hexagonal GeO2, phosphorus substitutional on germanium complexed with an aluminum substitutional on germanium (P(Ge)–Al(Ge)), charge +1, spin 1/2, about C1 symmetry, nucleus: Ge with 4 O at 1.73 to 1.75 Å, 3.99 Å from the atom with the most spin by r²SCAN on HSE06 geometries (remark: HSE06, which gave the structure, may spread the hole too far) => e²qQ/h of ⁷³Ge 12.0 MHz, N↑ − N↓ in the atom's Voronoi cell -0.002 electrons